{"compound": "Sc4BBr3Cl2", "space_group": "C2/m", "system": "(010) surface, 3.6 Å film", "method": "r²SCAN", "specific surface energy [J/m2]": 0.74}